Simulation summary

Ti2Cr (I4/mmm), (101) surface, 5.8 Å film / DFT-PBEsol / density of states within about 0.2 eV of the Fermi level 1.412 states/eV per atom
TaFeRhZn (F-43m, no. 216) / rMS-RPBEl / density of states within about 0.2 eV of the Fermi level 0.129 states/eV per atom
V3Ru (001) (Cmcm, no. 63), 10.4 Å thick layer / DFT-HSE06 / density of states within about 0.2 eV of the Fermi level 0.664 states/eV per atom
La3In2Ga2 (C2/m, no. 12) / BEEF-vdW / density of states within about 0.2 eV of the Fermi level 0.861 states/eV per atom
Sc5As4S (I4/m, no. 87) / OFR2 / density of states within about 0.2 eV of the Fermi level 0.213 states/eV per atom
TiAg2 (P6/mmm) / DFT-PBEsol / density of states within about 0.2 eV of the Fermi level 0.816 states/eV per atom / mean Fermi velocity 3.920 10⁵ m/s / shear modulus (Hill average) 43.08 GPa / Young's modulus (Hill average) 116.5 GPa / elastic constant C11 216.8 GPa / elastic constant C12 120.4 GPa
Mg4Pt2Ga3, (100)-oriented slab, thickness ≈ 14 Å, indices referred to the ordered cell / DFT-HSE06 / density of states within about 0.2 eV of the Fermi level 0.191 states/eV per atom
VHf3NbC5 (Imm2) / DFT-r2SCAN / density of states within about 0.2 eV of the Fermi level 0.291 states/eV per atom
La3Co2Ni4 (010) (C2/m, no. 12), 4.0 Å thick layer / DFT-HSE06 / density of states within about 0.2 eV of the Fermi level 0.405 states/eV per atom / spin polarisation near the Fermi level 8.78 % / largest spin moment on one atom 1.930 μB
Mn3Sn, (10-10)-oriented slab, thickness ≈ 9 Å / DFT-r2SCAN / density of states within about 0.2 eV of the Fermi level 0.954 states/eV per atom / spin polarisation near the Fermi level -16.67 % / largest spin moment on one atom 3.322 μB
CoPdCuSn (11-20) (P3m1, no. 156), 7.8 Å thick layer / DFT-HSE06 / density of states within about 0.2 eV of the Fermi level 0.309 states/eV per atom / spin polarisation near the Fermi level 10.99 % / largest spin moment on one atom 2.062 μB
Au3Cu (100) (I4/mmm, no. 139), 9.9 Å thick layer / DFT (LDA) / density of states within about 0.2 eV of the Fermi level 0.253 states/eV per atom
Sc6IrAs2 (10-10) (P-62m, no. 189), 19.0 Å thick layer / r²SCAN+D3(BJ)-ATM+SOC / density of states within about 0.2 eV of the Fermi level 1.025 states/eV per atom
GdAu2Si2 (100) (I4/mmm, no. 139), 6.3 Å thick layer / HSE12s / density of states within about 0.2 eV of the Fermi level 0.412 states/eV per atom / spin polarisation near the Fermi level 7.74 % / largest spin moment on one atom 7.266 μB
Fe3Pt2 (001) (I4/mmm, no. 139), 9.2 Å thick layer / DFT-r2SCAN / density of states within about 0.2 eV of the Fermi level 0.974 states/eV per atom / spin polarisation near the Fermi level -71.11 % / largest spin moment on one atom 3.267 μB
Fe3Al2Si (10-10) (P63/mmc, no. 194), 12.4 Å thick layer / DFT-r2SCAN / density of states within about 0.2 eV of the Fermi level 0.440 states/eV per atom / spin polarisation near the Fermi level -23.18 % / largest spin moment on one atom 2.563 μB
Cu5Sn (100) (Cmmm, no. 65), 3.8 Å thick layer / DFT-r2SCAN / density of states within about 0.2 eV of the Fermi level 0.308 states/eV per atom
NbAu2 (001) (Cmcm, no. 63), 12.0 Å thick layer / rev-vdW-DF2 / density of states within about 0.2 eV of the Fermi level 0.574 states/eV per atom
Mg2La3Au3Sn (010) (Amm2, no. 38), 6.5 Å thick layer / DFT-PBEsol / density of states within about 0.2 eV of the Fermi level 0.994 states/eV per atom
Ta11W (010) (Cmmm, no. 65), 13.9 Å thick layer / DFT-HSE06 / density of states within about 0.2 eV of the Fermi level 0.997 states/eV per atom
CaMg3Cu3 (0001) (P63/m, no. 176), 6.3 Å thick layer / DFT-HSE06 / density of states within about 0.2 eV of the Fermi level 0.443 states/eV per atom
Ni5Ga2Sb (100) (I4/mmm, no. 139), 5.6 Å thick layer / DFT-PBEsol / density of states within about 0.2 eV of the Fermi level 0.757 states/eV per atom
MgY2S3, (100)-oriented slab, slab thickness ca. 8 Å, Miller indices {110} referred to the underlying cubic lattice / DFT-r2SCAN / density of states within about 0.2 eV of the Fermi level 0.355 states/eV per atom
NbCo4Al5 (P4/mmm, no. 123) / DFT-r2SCAN / density of states within about 0.2 eV of the Fermi level 0.469 states/eV per atom
CoAl5 (P-3m1, no. 164) / PBEsol+SOC / density of states within about 0.2 eV of the Fermi level 0.461 states/eV per atom / largest spin moment on one atom 0.559 μB / largest orbital moment on one atom, in size 0.018 μB
FeCo4Al5 (P4/mmm), (110) surface, 8.0 Å film / DFT (LDA) / density of states within about 0.2 eV of the Fermi level 0.808 states/eV per atom / spin polarisation near the Fermi level -31.76 % / largest spin moment on one atom 1.855 μB
Fe5Pt2PdNi2 (P4/mmm), (110) surface, 5.6 Å film / DFT-PBEsol / density of states within about 0.2 eV of the Fermi level 0.913 states/eV per atom / largest spin moment on one atom 3.203 μB
Ni7Zn3 (010) (C2/m, no. 12), 3.6 Å thick layer / HISS (remark: doubtful: the cells may be in different spin or electronic states, so their differences needn't come from the stated change) / density of states within about 0.2 eV of the Fermi level 0.216 states/eV per atom / spin polarisation near the Fermi level -4.15 % / largest spin moment on one atom 0.960 μB
Ag5Cu (010) (Cm, no. 8), 7.1 Å thick layer / DFT-r2SCAN (remark: doubtful) / density of states within about 0.2 eV of the Fermi level 0.275 states/eV per atom
LaScAgGa (110) (F-43m, no. 216), 7.6 Å thick layer / DFT-r2SCAN / density of states within about 0.2 eV of the Fermi level 0.901 states/eV per atom
RhPd4Ni4, (100) film, about 8 Å thick (on the ordered crystal's own axes), with Au for the outermost Ni / BEEF-vdW / density of states within about 0.2 eV of the Fermi level 1.162 states/eV per atom / spin polarisation near the Fermi level -60.43 % / largest spin moment on one atom 0.973 μB
MnCoSn4, (100) film, about 10 Å thick, with Al for the outermost Sn / DFT-PBEsol / density of states within about 0.2 eV of the Fermi level 0.664 states/eV per atom / spin polarisation near the Fermi level -30.62 % / largest spin moment on one atom 2.860 μB